[r2SCAN-D4//ωB97X-D3(BJ)] gas-phase dissociative ionization e⁻ + GaCl2(hfac) → GaCl2⁺ + hfac + 2 e⁻, hfac: hexafluoroacetylacetonato (remark: not checked against measurements): thermochemical threshold energy at 0 K = 12.60 eV